NiRu3 (space group P-6m2, No. 187), ε_biax = +3% in the (0001) plane, all other strains zero by PBE => mean distance to the nearest neighbour 2.635 Å, shortest distance from Ni to its first shell of neighbours 2.631 Å, longest distance from Ni to its first shell of neighbours 2.778 Å
CdSe (space group Fm-3m), +3.6% uniaxial strain along [111], other dimensions held by PBE => mean distance to the nearest neighbour 2.906 Å, shortest distance from Se to its first shell of neighbours 2.906 Å, longest distance from Se to its first shell of neighbours 2.906 Å
Co3RuSi4 (space group R3, No. 146), +3.6% [1-100]/[0001] shear strain by PBEsol => mean distance to the nearest neighbour 2.302 Å, shortest distance from Co to its first shell of neighbours 2.273 Å, longest distance from Co to its first shell of neighbours 2.829 Å
GaInY2O6 (space group P-6m2, No. 187), +2% axial strain along [1-100] at fixed cross-section by PBEsol => mean distance to the nearest neighbour 2.068 Å, shortest distance from Y to its first shell of neighbours 2.287 Å, longest distance from Y to its first shell of neighbours 2.328 Å
ZrGeO4 (space group Pmc21), on the lattice of ZrTiO4 by PBE => mean distance to the nearest neighbour 1.891 Å, mean distance from the Ge site to its 7 nearest neighbours 2.099 Å
SnHfO4 (space group Cmmm, No. 65), +2% axial strain along [010] at fixed cross-section by PBEsol => mean distance to the nearest neighbour 2.079 Å, shortest distance from O to its first shell of neighbours 2.067 Å, longest distance from O to its first shell of neighbours 2.118 Å
Pt2SSe3, ultrathin sheet, at the lattice parameters of Ge2SSe3 by PBEsol => mean distance to the nearest neighbour 2.418 Å, height between the outermost atoms 2.831 Å, mean distance from the Pt site to its 6 nearest neighbours 2.446 Å
berlinite (AlPO4) (space group P3121) by r2SCAN (remark: doubtful) => mean distance to the nearest neighbour 1.560 Å
CoMnSb2As2 (space group Pm, No. 6), +5.4% [010]/[001] shear strain by PBE => mean distance to the nearest neighbour 2.434 Å, shortest distance from Co to its first shell of neighbours 2.353 Å, longest distance from Co to its first shell of neighbours 2.600 Å
OsK2Br6 (space group Fm-3m, No. 225), +2% axial strain along [001] at fixed cross-section by PBEsol => mean distance to the nearest neighbour 2.729 Å, shortest distance from Br to its first shell of neighbours 2.475 Å, longest distance from Br to its first shell of neighbours 2.481 Å
Sn4PbSeTe4 (space group I4/mmm, No. 139), ε_biax = +2% in the (001) plane, all other strains zero by PBEsol => mean distance to the nearest neighbour 3.097 Å, shortest distance from Se to its first shell of neighbours 2.998 Å, longest distance from Se to its first shell of neighbours 3.187 Å
TaFeO2Se2 (space group P2/m, No. 10), +1.5% axial strain along [001] at fixed cross-section by PBEsol => mean distance to the nearest neighbour 2.175 Å, shortest distance from Fe to its first shell of neighbours 2.152 Å, longest distance from Fe to its first shell of neighbours 2.152 Å